DFT results

Compound; Symmetry; System; Theory; Remark; Result
monoclinic HfO2; -; Mg-Nb pair (MgHf–NbHf), charge -1; DFT (r2SCAN); such values missed their lab check; "initial-state O 1s core-level binding-energy shift relative to the perfect crystal (single atom 3.1 Å from the defect center, lower value of the 2 inequivalent sites at that distance) -0.59 eV; initial-state ΔEB(O 1s) w.r.t. perfect crystal (one atom at r = 3.1 Å from defect center, higher-valued of 2 site types at this r) -0.08 eV; initial-state O 1s core-level binding-energy shift relative to the perfect crystal (single atom 3.4 Å from the defect center, lower value of the 2 inequivalent sites at that distance) -0.66 eV; initial-state ΔEB(O 1s) w.r.t. perfect crystal (one atom at r = 3.4 Å from defect center, higher-valued of 2 site types at this r) -0.02 eV; O 1s binding energy shift relative to defect-free bulk in the initial-state approximation (single atom 3.8 Å from the defect centre) 0.00 eV; O 1s binding energy shift relative to defect-free bulk in the initial-state approximation (single atom 4.0 Å from the defect centre) -0.72 eV"
HfSiO4; I4_1/amd; N-vacancy pair (NO–VO), charge +3; DFT (r2SCAN); such values missed their lab check; "O 1s binding energy shift relative to defect-free bulk in the initial-state approximation (single atom 1.8 Å from the defect centre) 3.33 eV; O 1s binding energy shift relative to defect-free bulk in the initial-state approximation (single atom 2.6 Å from the defect centre) 0.83 eV; O 1s binding energy shift relative to defect-free bulk in the initial-state approximation (single atom 2.7 Å from the defect centre) 0.86 eV; O 1s binding energy shift relative to defect-free bulk in the initial-state approximation (single atom 2.8 Å from the defect centre) 1.07 eV; Si 2p binding energy shift relative to defect-free bulk in the initial-state approximation (single atom 2.9 Å from the defect centre) 1.06 eV; O 1s binding energy shift relative to defect-free bulk in the initial-state approximation (single atom 3.0 Å from the defect centre) 1.30 eV"